First-principles data

| formula | space group | system | functional | E_mix [meV per atom] | interaction parameter of mixing Ω_mix [eV per shared site] | theoretical density [g/cm3] | (V − V_Vegard)/V_Vegard [%] |
|---|---|---|---|---|---|---|---|
| Sr0.9Ca0.1MoO4 | I41/a, #88 | random solid solution | r2SCAN | 2.0 | 0.134 | 4.65 | 0.1 |
| Ca0.5Sc0.5S | Fm-3m, #225 | random solid solution | r2SCAN | 51.8 | 0.414 | 3.09 | -1.0 |